Formula, System, Theory, Remark, Result
AlH3(N(CH3)3) adsorbed on Al/Ni-terminated NiAl(110) precovered with 3.0 Me-amd per nm², "1.64 nm² cell, Me-amd: N,N'-dimethylacetamidinate", r2SCAN+rVV10//rev-vdW-DF2, the same calculation in rev-vdW-DF2 missed its lab check on clean surfaces, E_ad (negative = bound) -0.43 eV
SiH₂Cl₂ adsorbed on the Si-terminated CoSi₂(111) surface pre-covered by 5.4 Co nm⁻², 1.12 nm² of surface per periodic cell, optB88-vdW//rev-vdW-DF2, the same calculation in rev-vdW-DF2 missed its lab check on clean surfaces; an adsorbed state may be short-lived; it may split as it lands, E_ad (negative = bound) -2.27 eV
"CH₃CCC(CH₃)O adsorbed on (110)-oriented, Al/Rh-terminated RhAl after prior adsorption of 5.9 O atoms per nm²", 1.01 nm² of surface per periodic cell, optB88-vdW//rev-vdW-DF2, the same calculation in rev-vdW-DF2 missed its lab check on clean surfaces; the surface itself rearranges, E_ad (negative = bound) -3.06 eV; adsorption energy penalty vs. the clean surface (positive = weaker binding) -0.30 eV
adsorbed AsH₃ on rutile TiO₂(110) after fluorination to 5.2 terminal plus 5.2 bridging F per nm², "non-dissociative adsorption, θ = 0.87 nm⁻²", r2SCAN+rVV10, "not checked against measurements; depends on the slab's thickness; the surface is metastable, as it has a lower form", "energy of adsorption, negative when adsorption is favorable -0.20 eV"
SiMe3(NHSiMe3) adsorbed on bare In0.5Ga0.5As(110), "non-dissociative adsorption, θ = 0.51 nm⁻²", rev-vdW-DF2//r2SCAN+rVV10, the same calculation in r2SCAN+rVV10 missed its lab check; the alloy is an ordered stand-in, "energy of adsorption, negative when adsorption is favorable -0.69 eV"
"Co(CO)₃(NO) adsorbed on (110)-oriented, Al/Co-terminated CoAl after prior adsorption of 4.4 H atoms per nm²", 0.91 nm² of surface per periodic cell, optB88-vdW//rev-vdW-DF2, the same calculation in rev-vdW-DF2 missed its lab check on clean surfaces, E_ad (negative = bound) -2.91 eV
surface-bound CH₃F on aluminum-terminated Ni₂Al₃(10-11), -, RPBE//rev-vdW-DF2, the same calculation in rev-vdW-DF2 missed its lab check, "E_ad (negative = bound) -0.01 eV; formation energy relative to CH₄(g), HF(g) and H₂(g) 1.20 eV"
SiHI₃ surface species on tetragonal MoSi₂(110) with Mo and Si in the outermost layer, -, r2SCAN+rVV10//rev-vdW-DF2, "the same calculation in rev-vdW-DF2 missed its lab check; some starts fell apart, so it may be short-lived", "E_ad (negative = bound) -2.99 eV; formation energy relative to HI(g), SiH₄(g) and H₂(g) -5.09 eV"
Ni(CH₂CHCH₂)₂ adsorbed on the (010) surface of NiSi with mixed Ni/Si termination (lattice parameters b < a < c), -, optB88-vdW//rev-vdW-DF2, "the same calculation in rev-vdW-DF2 missed its lab check; some starts fell apart, so it may be short-lived", "E_ad (negative = bound) -3.36 eV; formation energy, ΔE_form, using solid Ni, CH₄ gas and H₂ gas as references 3.91 eV"
"WCl6 adsorbed on Si(100)-(2×1), with one OH and one H on each dimer, and every OH on the same side of the row", "coverage 0.85 per nm², intact", RPBE-D3//r2SCAN+rVV10, "not checked against measurements; its spin isn't that in which it was relaxed; the gap nearly closes, so it's sensitive to the cell and method; the surface is metastable, as it has a lower form; at best metastable, as a reacted form is lower in r2SCAN+rVV10", "energy of adsorption, negative when adsorption is favorable -0.75 eV"
α-cristobalite SiO₂(101) with 4.9 F per nm² and adsorbed RuO₄, "non-dissociative adsorption, θ = 0.61 nm⁻²", CCSD(T)-corrected RPA+rSE//r2SCAN+rVV10, not checked against measurements, "energy of adsorption, negative when adsorption is favorable -0.34 eV"
IrCl(CO)₃ adsorbed on Si-terminated IrSi(011) (axes b < a < c) precovered with 19.1 Ir per nm², 1.57 nm² of surface per periodic cell, optB88-vdW//rev-vdW-DF2, the same calculation in rev-vdW-DF2 missed its lab check on clean surfaces; an adsorbed state may be short-lived; it may split as it lands, E_ad (negative = bound) -3.52 eV